Simulation summary

According to r2SCAN, padmaite (PdBiSe) has a nearest neighbours (Pd–Se) of 2.65 Å and a nearest neighbours (Bi–Pd) of 2.75 Å. At the r2SCAN level, Y$_{2}$Ge$_{2}$O$_{7}$ (yttrium pyrogermanate) (space group C2/m) shows a nearest neighbours (Ge–O) of 1.74 Å and a nearest neighbours (Y–O) of 2.24 Å. At the r2SCAN level, Ag$_{6}$GeF$_{12}$ (space group R$\bar{3}$) shows a nearest neighbours (Ge–F) of 1.81 Å and a nearest neighbours (Ag–F) of 2.17 Å. According to r²SCAN+rVV10, GaTe (gallium telluride) (space group R3m) has a nearest neighbours (Ga–Ga) of 2.43 Å and a nearest neighbours (Ga–Te) of 2.66 Å.